When Cd3MgTe4 (space group P-43m) is calculated with HSE06, the calculated least direct gap is 1.93 eV and the density is 5.19 g/cm³. We ran HSE06 on MoB6O12 (space group R-3) and found that its calculated least direct gap is 4.09 eV and its calculated band gap with spin-orbit coupling is 4.04 eV.